First-principles data

amorphous SiO2 presenting 1.4 free OH per nm², reaction Si(HCOO)2* + HCOOH(g) → Si(HCOO)3* + H* (on O) at a top Si atom (originally bonded to 4 O), 1.45 nm² surface cell by ωB97M-V//r2SCAN+rVV10 (remark: not checked against measurements; a state is an ion pair, not a neutral adsorbed molecule; a state may be metastable; another Si also takes a fifth neighbour, which the equation doesn't show; one patch of a glass that a learned potential made; the site is in a strained three-membered ring; the surface is metastable, as it has a lower form) => reaction energy for uptake of the ligand -0.52 eV
(111) CdF2 surface, reaction Cd* + F* + H(Me2amd)(g) → Cd(Me2amd)* + HF(g) (Me2amd = N,N'-dimethylacetamidinate) at a top Cd atom (originally bonded to 7 F), 1.50 nm² surface cell by rev-vdW-DF2//r2SCAN+rVV10 (remark: not checked against measurements; a state may be metastable) => reaction energy for uptake of the ligand 0.16 eV
a-ZrF4, reaction Zr(acac)2* + F* + Sn(acac)2(g) → Zr(acac)3* + SnF(acac)(g) at a top Zr atom (originally bonded to 6 F), 1.39 nm² surface cell by rev-vdW-DF2//r2SCAN+rVV10 (remark: not checked against measurements; a state may be metastable; crowded by its periodic images; one site of one small amorphous model) => reaction energy for uptake of the ligand 0.54 eV
clean m-ZrO2(-111), reaction Zr(SCH3)2* + CH3SH(g) → Zr(SCH3)3* + H* (on O) at a top Zr atom (originally bonded to 6 O), 1.33 nm² surface cell by HSE06-D3(BJ)//r2SCAN+rVV10 (remark: not checked against measurements; a state may be metastable) => reaction energy for uptake of the ligand -0.17 eV
(001) SnF4 surface, reaction SnBr2* + F* + HBr(g) → SnBr3* + HF(g) at a top Sn atom (originally bonded to 6 F), 1.65 nm² surface cell by HSE06-D3(BJ)//r2SCAN+rVV10 (remark: not checked against measurements; a state may be metastable) => reaction energy for uptake of the ligand 0.11 eV
(01-12) InF3 surface, reaction In* + F* + Hacnac(g) → In(acnac)* + HF(g) (acnac = 4-iminopent-2-en-2-olate) at a top In atom (originally bonded to 6 F), 1.17 nm² surface cell by rev-vdW-DF2//r2SCAN+rVV10 (remark: not checked against measurements) => reaction energy for uptake of the ligand -0.41 eV
(-111) HfF4 surface, reaction Hf(CH3)2* + F* + CH4(g) → Hf(CH3)3* + HF(g) at a top Hf atom (originally bonded to 6 F), 1.78 nm² surface cell by ωB97M-V//r2SCAN+rVV10 (remark: not checked against measurements) => reaction energy for uptake of the ligand 3.11 eV
ZnF2 (110) with one ZnF2 unit added, reaction Zn* + F* + SiBr4(g) → ZnBr* + SiFBr3(g) at the added Zn atom (originally bonded to 5 F), 1.65 nm² surface cell by HSE06-D3(BJ)//r2SCAN+rVV10 (remark: not checked against measurements) => reaction energy for uptake of the ligand -1.13 eV
CoCl2 (10-14) with one CoCl2 unit added, reaction Co(CH3CN)* + CH3CN(g) → Co(CH3CN)2* at the added Co atom (originally bonded to 4 Cl), 1.49 nm² surface cell by r2SCAN+rVV10 (remark: not checked against measurements) => reaction energy for uptake of the ligand -0.73 eV
GaF3(01-12) (5-fold-coordinated site), reaction Ga(OiPr)2* + F* + iPrOH(g) → Ga(OiPr)3* + HF(g) at a top Ga atom (originally bonded to 5 F), 2.01 nm² surface cell by ωB97M-V//r2SCAN+rVV10 (remark: not checked against measurements; a state is an ion pair, not a neutral adsorbed molecule; a state may be metastable) => reaction energy for uptake of the ligand 0.35 eV
MgF2(110), reaction Mg(THF)* + THF(g) → Mg(THF)2* at a top Mg atom (originally bonded to 5 F), 1.58 nm² cell by ωB97M-V//r2SCAN+rVV10 (remark: not checked against measurements; a state may be metastable) => reaction energy for uptake of the ligand 0.17 eV
FeF3(01-12) (5-fold-coordinated site), reaction Fe(CH3)* + F* + Al(CH3)3(g) → Fe(CH3)2* + AlF(CH3)2(g) at a top Fe atom (originally bonded to 5 F), 1.33 nm² surface cell by rev-vdW-DF2//r2SCAN+rVV10 (remark: not checked against measurements; a state may be metastable; its electronic state is in doubt) => reaction energy for uptake of the ligand -0.36 eV
fluorinated (111)-oriented slab of bixbyite Y2O3 with 3.1 × 10¹⁴ fluorine atoms per cm², reaction Y* + F* + CH3OH(g) → Y(OCH3)* + HF(g) at a top Y atom (originally bonded to 3 O and 3 F), 1.94 nm² surface cell by rev-vdW-DF2//r2SCAN+rVV10 (remark: not checked against measurements) => reaction energy for uptake of the ligand 0.51 eV
YF3 (010) with one YF3 unit added, reaction Y(acac)2* + F* + Sn(acac)2(g) → Y(acac)3* + SnF(acac)(g) at the added Y atom (originally bonded to 6 F), 1.66 nm² surface cell by ωB97M-V//r2SCAN+rVV10 (remark: not checked against measurements) => reaction energy for uptake of the ligand -0.16 eV
β-PbF2(111), reaction Pb(py)* + pyridine(g) → Pb(py)2* (py = pyridine) at a top Pb atom (originally bonded to 7 F), 1.35 nm² cell by r2SCAN+rVV10 (remark: not checked against measurements; a state may be metastable; crowded by its periodic images) => reaction energy for uptake of the ligand -0.77 eV
fluorinated (110) surface of rutile SnO2 bearing 9.3 F atoms per nm², reaction Sn(CH3)2* + F* + Al(CH3)3(g) → Sn(CH3)3* + AlF(CH3)2(g) at a top Sn atom (originally bonded to 5 O and 1 F), 1.29 nm² surface cell by ωB97M-V//r2SCAN+rVV10 (remark: not checked against measurements; a state may be metastable; sensitive to the slab's thickness) => reaction energy for uptake of the ligand -0.68 eV
(111) SrF2 surface, reaction Sr(py)* + pyridine(g) → Sr(py)2* (py = pyridine) at a top Sr atom (originally bonded to 7 F), 1.29 nm² surface cell by ωB97M-V//r2SCAN+rVV10 (remark: not checked against measurements; a state may be metastable; crowded by its periodic images) => reaction energy for uptake of the ligand -0.38 eV
bare β-Ga2O3(010), reaction GaCl3* + DME(g) → GaCl3(DME)* (DME = 1,2-dimethoxyethane) at a top Ga atom (originally bonded to 3 O), 1.37 nm² cell by ωB97M-V//r2SCAN+rVV10 (remark: not checked against measurements; a state may be metastable; the surface is metastable, as it has a lower form) => reaction energy for uptake of the ligand -1.22 eV
(001) CuCl2 surface, reaction Cu(OH)* + Cl* + H2O(g) → Cu(OH)2* + HCl(g) at a top Cu atom (originally bonded to 4 Cl), 1.67 nm² surface cell by HSE06-D3(BJ)//r2SCAN+rVV10 (remark: not checked against measurements; a lower magnetic state may exist) => reaction energy for uptake of the ligand 0.56 eV
a-HfOF2, reaction Hf* + F* + C2H6(g) → Hf(C2H5)* + HF(g) at a top Hf atom (originally bonded to 6 F), 1.39 nm² surface cell by ωB97M-V//r2SCAN+rVV10 (remark: not checked against measurements; a state may be metastable; one site of one small amorphous model) => reaction energy for uptake of the ligand 2.34 eV
a-AlF3, reaction Al* + NH3(g) → Al(NH3)* at a top Al atom (originally bonded to 5 F), 1.39 nm² surface cell by ωB97M-V//r2SCAN+rVV10 (remark: not checked against measurements; a state may be metastable; one site of one small amorphous model) => reaction energy for uptake of the ligand -1.29 eV
NiF2(110), reaction Ni* + F* + H(Me2amd)(g) → Ni(Me2amd)* + HF(g) (Me2amd = N,N'-dimethylacetamidinate) at a top Ni atom (originally bonded to 5 F), 1.20 nm² cell by r2SCAN+rVV10 (remark: not checked against measurements) => reaction energy for uptake of the ligand -0.93 eV
fluorinated anatase TiO2(101), with 10.3 F per nm², reaction Ti* + F* + H2(g) → TiH* + HF(g) at a top Ti atom (originally bonded to 4 O and 2 F), 1.16 nm² cell by rev-vdW-DF2//r2SCAN+rVV10 (remark: not checked against measurements; a state may be metastable) => reaction energy for uptake of the ligand 1.76 eV
ScF3 (100) facet at its site of sixfold coordination, reaction Sc(Me2amd)* + F* + H(Me2amd)(g) → Sc(Me2amd)2* + HF(g) (Me2amd = N,N'-dimethylacetamidinate) at a top Sc atom (originally bonded to 6 F), 1.62 nm² surface cell by HSE06-D3(BJ)//r2SCAN+rVV10 (remark: not checked against measurements; a state may be metastable) => reaction energy for uptake of the ligand 0.94 eV
NiCl2 (10-14) with one NiCl2 unit added, reaction Ni(THF)* + THF(g) → Ni(THF)2* at the added Ni atom (originally bonded to 4 Cl), 1.44 nm² surface cell by HSE06-D3(BJ)//r2SCAN+rVV10 (remark: not checked against measurements) => reaction energy for uptake of the ligand -1.07 eV
(110) CuCl surface, reaction Cu* + NH3(g) → Cu(NH3)* at a top Cu atom (originally bonded to 3 Cl), 1.60 nm² surface cell by HSE06-D3(BJ)//r2SCAN+rVV10 (remark: not checked against measurements; the whole slab distorted, so it may not be the real surface) => reaction energy for uptake of the ligand -0.84 eV
(100) AgCl surface, reaction Ag(py)* + pyridine(g) → Ag(py)2* (py = pyridine) at a top Ag atom (originally bonded to 4 Cl), 1.81 nm² surface cell by r2SCAN+rVV10 (remark: not checked against measurements; a state may be metastable; the whole slab distorted, so it may not be the real surface) => reaction energy for uptake of the ligand -0.76 eV
GaN(0001), with three F for every four top Ga atoms, reaction GaBr* + F* + SiBr4(g) → GaBr2* + SiFBr3(g) at a top Ga atom (originally bonded to 3 N and 3 F), 1.40 nm² cell by RPBE//r2SCAN+rVV10 (remark: not checked against measurements; a state may be metastable; the polar slab has an unscreened field) => reaction energy for uptake of the ligand -0.80 eV
α-PdCl2(110), reaction Pd(C2H5)* + Cl* + C2H6(g) → Pd(C2H5)2* + HCl(g) at a top Pd atom (originally bonded to 4 Cl), 1.55 nm² cell by RPBE//r2SCAN+rVV10 (remark: not checked against measurements; a state may be metastable) => reaction energy for uptake of the ligand 1.60 eV
(10-14) FeCl2 surface, reaction Fe(NH3)* + NH3(g) → Fe(NH3)2* at a top Fe atom (originally bonded to 5 Cl), 1.50 nm² surface cell by RPBE//r2SCAN+rVV10 (remark: not checked against measurements; its electronic state is in doubt) => reaction energy for uptake of the ligand -0.30 eV
MgO (100) surface, no adsorbates, reaction MgCl2(THF)* + THF(g) → MgCl2(THF)2* at a top Mg atom (originally bonded to 5 O), 1.41 nm² surface cell by rev-vdW-DF2//r2SCAN+rVV10 (remark: not checked against measurements; a state may be metastable) => reaction energy for uptake of the ligand -0.22 eV
fluorinated (111)-oriented slab of bixbyite In2O3 with 3.4 × 10¹⁴ fluorine atoms per cm², reaction In* + F* + Hdmae(g) → In(dmae)* + HF(g) (dmae = 2-dimethylaminoethoxide) at a top In atom (originally bonded to 3 O and 3 F), 1.78 nm² surface cell by RPBE//r2SCAN+rVV10 (remark: not checked against measurements) => reaction energy for uptake of the ligand 0.44 eV